Computed values

Task: estimate the transition-state theory on r2SCAN+rVV10 result for a single Au atom adsorbed at the B step edge (triangular microfacet) of Cu(111) (remark: this method missed its lab check on barriers; only a scale, as the barrier is under 3 kT).
Answer: per-path rate constant for adatom hopping on the terrace at 25 °C 1.2e+11 s⁻¹, per-path rate constant for adatom hopping on the terrace at 100 °C 1.9e+11 s⁻¹, per-path rate constant for adatom hopping on the terrace at 250 °C 3.2e+11 s⁻¹ and per-path rate constant for adatom hopping on the terrace at 400 °C 4.3e+11 s⁻¹

Q: What does transition-state theory on PBEsol give for a single Rh adatom at a B step (with a triangular microfacet), with Ag in every second site of its edge, of Rh(111) (remark: the same calculation in r2SCAN+rVV10 missed its lab check on barriers; the adatom is metastable, as it's lower once it enters or rearranges the surface; the added element's arrangement is assumed)?
A: The per-path rate constant for adatom hopping on the terrace at 25 °C is 1.7e+08 s⁻¹, the per-path rate constant for adatom hopping on the terrace at 100 °C is 1.1e+09 s⁻¹, the per-path rate constant for adatom hopping on the terrace at 250 °C is 9.8e+09 s⁻¹ and the per-path rate constant for adatom hopping on the terrace at 400 °C is 3.2e+10 s⁻¹.

Q: What does transition-state theory on PBEsol give for a single Al adatom at an A step (with a square microfacet) of Ru(0001) (remark: the same calculation in r2SCAN+rVV10 missed its lab check on barriers)?
A: The per-path rate constant for adatom hopping on the terrace at 25 °C is 2.1e+09 s⁻¹, the per-path rate constant for adatom hopping on the terrace at 100 °C is 9.5e+09 s⁻¹, the per-path rate constant for adatom hopping on the terrace at 250 °C is 5.3e+10 s⁻¹ and the per-path rate constant for adatom hopping on the terrace at 400 °C is 1.4e+11 s⁻¹.

Task: estimate the transition-state theory on RPBE with r2SCAN+rVV10's prefactor result for a single Pd adatom at a close-packed step of W(110) (remark: the same calculation in r2SCAN+rVV10 missed its lab check on barriers).
Answer: per-path rate constant for adatom hopping on the terrace at 25 °C 38000 s⁻¹, per-path rate constant for adatom hopping on the terrace at 100 °C 1.2e+06 s⁻¹, per-path rate constant for adatom hopping on the terrace at 250 °C 6.2e+07 s⁻¹ and per-path rate constant for adatom hopping on the terrace at 400 °C 5.6e+08 s⁻¹

Q: What does transition-state theory on PBEsol give for a single W adatom at an A step (with a square microfacet) of Pt(111) (remark: the same calculation in r2SCAN+rVV10 missed its lab check on barriers; the adatom is metastable, as it's lower once it enters or rearranges the surface)?
A: The per-path rate constant for adatom hopping on the terrace at 25 °C is 7.6e+08 s⁻¹, the per-path rate constant for adatom hopping on the terrace at 100 °C is 4.3e+09 s⁻¹, the per-path rate constant for adatom hopping on the terrace at 250 °C is 3e+10 s⁻¹ and the per-path rate constant for adatom hopping on the terrace at 400 °C is 9.1e+10 s⁻¹.

Task: estimate the transition-state theory on PBEsol with r2SCAN+rVV10's prefactor result for a single Ir adatom at a B-type step on Ir(111) with 50% Ta in the edge row, at every other site (remark: the same calculation in r2SCAN+rVV10 missed its lab check on barriers; the added element's arrangement is assumed).
Answer: per-path rate constant for adatom hopping on the terrace at 25 °C 32000 s⁻¹, per-path rate constant for adatom hopping on the terrace at 100 °C 1.2e+06 s⁻¹, per-path rate constant for adatom hopping on the terrace at 250 °C 8e+07 s⁻¹ and per-path rate constant for adatom hopping on the terrace at 400 °C 8.1e+08 s⁻¹

Q: What does transition-state theory on PBEsol with r2SCAN+rVV10's prefactor give for a single Cu adatom at a B step (with a triangular microfacet) of Au(111) (remark: the same calculation in r2SCAN+rVV10 missed its lab check on barriers)?
A: The per-path rate constant for adatom hopping on the terrace at 25 °C is 1.8e+10 s⁻¹ and the per-path rate constant for adatom hopping on the terrace at 100 °C is 4.8e+10 s⁻¹.